* monoclinic Ba6PdSe5 (C2/m, No. 12): HSE06 high-frequency dielectric constant 5.39, refractive index (RI) 2.32, linear birefringence 0.003, optical reflectivity at photon energies below E_g 0.158, high-frequency polarizability α_∞ 60.7 Å³ per formula unit